Calculated properties

formula; symmetry; case; method; remark; result
intermetallic Pd3CuGa2; P4/mmm, no. 123; -; HSE06; -; density of states within about 0.2 eV of the Fermi level 0.285 states/eV per atom
CdAs2 (cadmium diarsenide); I4122, no. 98; Ir atom occupying a Cd lattice site (Ir_Cd), site fraction 1/8; PBEsol; -; substitution energy 1.91 eV
C54 titanium disilicide; -; Li atom occupying a Ti lattice site (Li_Ti), 8.33% Li-doped; HSE12; -; density of states within about 0.4 eV of the Fermi level 0.268 states/eV per atom
intermetallic CaMg8Rh4; C2/m, no. 12; -; HSE06; -; density of states within about 0.4 eV of the Fermi level 0.331 states/eV per atom
Y2Pd6P3; P31m; S substituting for P, 1 in 9; r2SCAN; -; substitution energy 0.50 eV
intermetallic LaCu2Al3; P6/mmm, no. 191; Ag atom occupying a Cu lattice site (Ag_Cu), site fraction 1/18; PBEsol; -; density of states within about 0.4 eV of the Fermi level 0.327 states/eV per atom
CN3Nb2V2; P3m1, no. 156; -; r2SCAN+D3(BJ); -; density of states within about 0.2 eV of the Fermi level 0.392 states/eV per atom
BaCu2Al; -; (10-10) film, about 7 Å thick (on the ordered crystal's own axes); PBEsol; -; "lattice constant a 4.279 Å; lattice constant b 11.21 Å; mean distance to the nearest neighbour 2.606 Å; height between the outermost atoms 6.176 Å"
platinum tin niobium sulfide (PtSn2Nb2S10); Cm, no. 8; isolated sheet, number of layers: 1; r2SCAN+rVV10; doubtful: the gap is so narrow that the bands may be crossed or inverted; calculated smallest direct gap 0.242 eV
LaRu2SiAs; I4mm; -; HSE06; -; density of states within about 0.4 eV of the Fermi level 0.326 states/eV per atom
BaSiTe3; P-1; (100) surface, 11.3 Å film; PBEsol+D3(BJ); -; electron affinity 3.52 eV
GeMo2Si7W2; Cm, no. 8; neutral Si monovacancy (V_Si) (next to 2 Mo, 5 Si and 3 W), 36-atom supercell, referenced to the pure elements; PBEsol; -; formation energy 2.95 eV
strontium cobalt copper phosphide (Sr2CoCuP2); P-6m2, no. 187; (11-20) face, film 3.9 angstroms in thickness; HSE12s; -; largest spin moment on one atom 1.900 μB
intermetallic ZrIrCo4; F-43m, no. 216; Ni atom occupying a Co lattice site (Ni_Co), site fraction 1/16; OFR2; -; "density of states within about 0.4 eV of the Fermi level 1.187 states/eV per atom; spin polarisation near the Fermi level -59.04 %; net spin moment of the cell 23.74 μB; largest spin moment on one atom 1.556 μB"
CaH2O2-II; -; neutral H monovacancy (V_H) (site 2 of 2), cell size N_atoms = 40; MGGAC; -; "net spin moment of the cell 1 μB; largest spin moment on one atom 0.737 μB"
Li5O5Sb; C2/m, no. 12; -; HSE06; -; calculated band gap 4.98 eV
zirconium copper germanide (ZrCuGe); Pnma, no. 62; -; HSEsol; -; density of states within about 0.4 eV of the Fermi level 0.313 states/eV per atom
CdI2O2Pb2; C2/m, no. 12; -; r2SCAN; -; calculated smallest direct gap 2.782 eV
intermetallic V3Rh7; C2/m, no. 12; (110) face, film 14.5 angstroms in thickness; HSEsol; -; density of states within about 0.2 eV of the Fermi level 0.557 states/eV per atom
barium ruthenium vanadium oxide (BaRuV2O8); P-3m1, no. 164; -; r2SCAN; -; net magnetic moment 0.17 μB/atom
intermetallic Pt5Al; Cmmm, no. 65; (010) face, film 5.8 angstroms in thickness; r2SCAN+SOC; -; work function 5.39 eV
lanthanum zirconium niobium oxide (LaZr2NbO8); C2, no. 5; neutral Zr monovacancy (V_Zr) (8-fold site), 24-atom supercell, referenced to the pure elements; PBEsol; -; formation energy 13.56 eV
wurtzite zinc monoxide; P63mc, no. 186; Hf atom occupying a Zn lattice site (Hf_Zn), site fraction 1/18; MACE-MPA-0 (machine-learned potential); -; substitution energy -2.62 eV
ZnIn2Se4; -; sheet; MS-PBEl; doubtful; work function 6.28 eV